At the PBEsol level, Fe₂RuTi (#123) (with the lattice vectors of VRuFe₂) shows a net magnetic moment of 0.63 μB/atom.
At the PET-OMat-S (machine-learned potential) level, RbCrTeO6 (P312) shows a volume of 16.5 Å³/atom.